Computed values

| crystal | system | functional | remark | result |
|---|---|---|---|---|
| AlN(10-10) with 1 ML NH2 atop surface Al and 1 ML H atop surface N (one per site) | band of the umbrella of CH3 bonded to C (mixed with the wag of CH2 bonded to C and N; 4 modes per cell) at the reacting site after the step N-H* + Hf(NEtMe)4 → N-Hf(NEtMe)3* + HNEtMe, 0.9 nm² cell | rev-vdW-DF2 | not checked against measurements; the product may have lower forms | infrared intensity I⊥ (per cell, field perpendicular to the surface plane) 1.2 km/mol |
| the extrinsic stacking fault on (1 1 1) with displacement vector 1/6[1 1 -2] on each of two planes in fcc Ir | - | PBEsol + Landauer transport | the same calculation in r2SCAN missed its lab check | area-specific resistance 0.106 fΩ m²; ⟨R⟩, average electron reflection probability 16.8 %; ballistic Landauer conductance per unit area 1.594 ×10¹⁵ S/m² |